First-principles data

Formula; Case; Method; Isotropic ¹³C hyperfine coupling a [MHz]; Axial ¹³C hyperfine coupling b (A∥ = a + 2b) [MHz]; Net spin on the atom (in its Voronoi cell) [electrons]; Net s spin on the atom (in its PAW sphere) [electrons]; Net p spin on the atom (in its PAW sphere) [electrons]
4H-SiC; oxygen substitutional on carbon complexed with a silicon vacancy, 4H polytype, charge 0, spin 1, on the hexagonal site of C and the quasi-cubic site of Si, about Cs symmetry, nucleus: C with 3 Si at 1.82 to 1.83 Å, 3.3 Å from the atom with the most spin; HSE06; 66.2; 18.6; 0.429; 0.025; 0.216